Q: What does r2SCAN give for NbMo2Si6 (space group C222)?
A: The lattice parameter along the a axis is 4.683 Å, the lattice parameter b is 8.053 Å, the unit-cell parameter c is 6.536 Å, the calculated density is 6.107 g/cc, the nearest-neighbor distance averaged over all atoms is 2.544 Å and the shortest Nb–neighbor distance in the first coordination shell is 2.586 Å.

Q: What does LDA give for ZnScTlSSe3 (space group P1)?
A: The ΔH_f is -0.78 eV/atom.